DFT results

formula; case; method; remark; E_seg at the TaN fracture surface vs. a bulk NiSi substitutional site (negative = bound) [eV]
Al on the Ni site at the Pnma NiSi(010)/Ta-terminated WC-type TaN(0001) coincidence interface; interfacial solute density of one atom per 1.42 nm², 5:19 surface cells in coincidence at 7.4°, TaN side strained by 3.5% and -3%; DFT-r2SCAN; "not checked against measurements; an idealized interface, with no sites tried inside the TaN; the host has moments that may be an artifact; the conductor would break within itself first"; -1.56